crystal	space group	functional	states at the Fermi level per eV per atom of its element (Co 3d)	states at the Fermi level per eV per atom of its element (Ga 4s)	states at the Fermi level per eV per atom of its element (Ga 4p)
CoGa5	I4/mcm	r²SCAN	0.36	0.060	0.19